DFT results

Sc6AsPS4 in C2/m was studied in DFT-PBEsol, where its volume per atom equals 17.7 Å³/atom. Zn5S3TeSe in P1 was studied in DFT-r2SCAN, where its volume per atom equals 21.8 Å³/atom.